Ti₂ZrBa₃O₉ (P4mm, no. 99)
functional: SevenNet-l3i5 (machine-learned potential)
atomic volume: 14.0 A^3/atom

PtZnSi (F-43m)
functional: SevenNet-l3i5 (machine-learned potential)
atomic volume: 17.0 A^3/atom